{"formula": "Ga₂LuAlO₆", "sg": "R3", "xc": "DFT (PBEsol)", "remark": "doubtful", "excess enthalpy over a mechanical mixture of R3c GaAlO₃ and R3c GaLuO₃ [meV per atom]": 34.08}